Calculations on a (100)-oriented GeLaNPd surface [P4/nmm, tetragonal] (5.9 Å thick layer) with HSE06 yield a work function Φ of 2.97 eV. Calculations on a (010)-oriented Ge2PSc6Te3 surface [C2/m, monoclinic] (11.8 Å thick layer) with r2SCAN yield a work function Φ of 3.99 eV.